Calculations on the (10-10) facet of Al1 Pd2 Sr1 in No. 166 (10.0 Å film) with DFT (r2SCAN) yield an average nearest-neighbor distance ⟨d$_{NN}$⟩ of 2.665 Å, a vertical distance between the film's topmost and bottommost nuclei of 8.614 Å and a smallest interatomic separation of 2.421 Å.
Calculations on a two-dimensional crystal of S6 Ti1 Zr2 in No. 12 (2 layers) with HSE06+D3 yield an average nearest-neighbor distance ⟨d$_{NN}$⟩ of 2.477 Å, a thickness between the outermost atoms of 8.983 Å and a mean interlayer distance of 6.025 Å.
Calculations on the (10-10) surface of Li3LaAs2 in P-3m1 (14.9 Å film) with hybrid DFT (HSE06) yield an average nearest-neighbor distance ⟨d$_{NN}$⟩ of 2.617 Å, a vertical distance between the film's topmost and bottommost nuclei of 13.79 Å and a smallest interatomic separation of 2.385 Å.
With DFT-PBEsol, we obtain for the (1 1 0) facet of pyrite PdN$_2$ in No. 205 (5.1 Å film) an average nearest-neighbor distance ⟨d$_{NN}$⟩ of 1.381 Å, a vertical distance between the film's topmost and bottommost nuclei of 5.213 Å and a smallest interatomic separation of 1.124 Å.
With DFT-PBEsol, we obtain for the (11-20) surface of Ru2CoNi in P-6m2 (6.5 Å film) an average nearest-neighbor distance ⟨d$_{NN}$⟩ of 2.443 Å, a vertical distance between the film's topmost and bottommost nuclei of 5.073 Å and a smallest interatomic separation of 2.400 Å.
Calculations on the (0 1 0) facet of Cd2 Mg2 S1 Te3 in No. 8 (8.9 Å film) with hybrid DFT (HSE06) yield an average nearest-neighbor distance ⟨d$_{NN}$⟩ of 2.614 Å, a vertical distance between the film's topmost and bottommost nuclei of 7.441 Å and a smallest interatomic separation of 2.398 Å.
Calculations on the (101) surface of CoNi2Ga3 in P4/mmm (10.7 Å film) with DFT (r2SCAN) yield an average nearest-neighbor distance ⟨d$_{NN}$⟩ of 2.417 Å, a vertical distance between the film's topmost and bottommost nuclei of 9.804 Å and a smallest interatomic separation of 2.354 Å.
With DFT (r2SCAN), we obtain for the (0001) surface of Cu in R-3m (12.4 Å film) an average nearest-neighbor distance ⟨d$_{NN}$⟩ of 2.517 Å, a vertical distance between the film's topmost and bottommost nuclei of 10.33 Å and a smallest interatomic separation of 2.515 Å.
With hybrid DFT (HSE06), we obtain for the (0 1 0) facet of Cd2 Mg1 S3 in No. 36 (3.5 Å film) an average nearest-neighbor distance ⟨d$_{NN}$⟩ of 2.394 Å, a vertical distance between the film's topmost and bottommost nuclei of 1.627 Å and a smallest interatomic separation of 2.363 Å.
Calculations on the (0 1 0) facet of Ag2 In2 S5 Zn1 in No. 8 (6.0 Å film) with DFT (r2SCAN) yield an average nearest-neighbor distance ⟨d$_{NN}$⟩ of 2.369 Å, a vertical distance between the film's topmost and bottommost nuclei of 4.585 Å and a smallest interatomic separation of 2.211 Å.
With DFT (r2SCAN), we obtain for the (1 1 0) facet of Co4 Ru1 Zr5 in No. 123 (6.7 Å film) an average nearest-neighbor distance ⟨d$_{NN}$⟩ of 2.699 Å, a vertical distance between the film's topmost and bottommost nuclei of 4.653 Å and a smallest interatomic separation of 2.589 Å.
With DFT-PBEsol, we obtain for a (110) thin film of Al1 Co1 Ti1 V1 (about 8 Å thick, with Zn for the outermost Al) an average nearest-neighbor distance ⟨d$_{NN}$⟩ of 2.387 Å, a thickness between the outermost atoms of 7.818 Å and a nearest-neighbour separation between a substitutional atom and the host film of 2.527 Å.
With hybrid DFT (HSE06), we obtain for the (0 1 0) facet of Cd1 Se2 Te2 Zn3 in No. 8 (10.5 Å film) an average nearest-neighbor distance ⟨d$_{NN}$⟩ of 2.505 Å, a vertical distance between the film's topmost and bottommost nuclei of 9.132 Å and a smallest interatomic separation of 2.379 Å.
With DFT (r2SCAN), we obtain for the (0 1 0) facet of Ag3 Br1 I2 in No. 44 (13.5 Å film) an average nearest-neighbor distance ⟨d$_{NN}$⟩ of 2.722 Å, a vertical distance between the film's topmost and bottommost nuclei of 11.49 Å and a smallest interatomic separation of 2.682 Å.
With DFT (r2SCAN), we obtain for the (11-20) surface of Sc3S2 in R-3m (3.6 Å film) an average nearest-neighbor distance ⟨d$_{NN}$⟩ of 2.503 Å, a vertical distance between the film's topmost and bottommost nuclei of 2.112 Å and a smallest interatomic separation of 2.485 Å.
Calculations on the (0 0 1) facet of Eu1 Ga1 in No. 12 (15.7 Å film) with DFT-PBEsol yield an average nearest-neighbor distance ⟨d$_{NN}$⟩ of 2.893 Å, a vertical distance between the film's topmost and bottommost nuclei of 14.04 Å and a smallest interatomic separation of 2.613 Å.